DFT results

With r2SCAN+rVV10, we obtain for amorphous N$_{9}$Si$_{91}$ (ρ = 2.327 g/cm³) (remark: a learned potential made the glass) a tensile modulus of 121.801 GPa, an average bond distance of 2.285 Å, an E$_{form}$ of 0.107 eV/atom and a pressure (p) of -1.063 GPa.
Calculations on amorphous HfO$_{2}$–Ta$_{2}$O$_{5}$–Nb$_{2}$O$_{5}$ (83.7 mol% HfO$_{2}$, 11 mol% Ta$_{2}$O$_{5}$, 5.2 mol% Nb$_{2}$O$_{5}$) with DFT (r2SCAN) (remark: a learned potential made the glass) yield a static dielectric constant of 19.639.
With hybrid DFT (HSE06), we obtain for a Fe substitutional on Si (Fe$_\text{Si}$) in amorphous N$_{18.18}$O$_{45.45}$Si$_{36.36}$ (arithmetic mean over sites) (remark: this method failed its lab check in oxides; a learned potential made the glass; HSE06 spreads holes too much in silica; only 1 of 6 sites gave a value) an effective electron–electron correlation energy U (charge state 0) of 1.58 eV.
Calculations on amorphous Si$_{0.73}$Y$_{0.27}$O$_{1.05}$N$_{0.54}$ with r2SCAN+rVV10 (remark: a learned potential made the glass) yield a density ρ of 3.503 g/cm3, a tensile modulus of 135.236 GPa, an average coordination number of the cations of 4.656, an average bond distance of 1.926 Å and an E$_{form}$ of -2.513 eV/atom.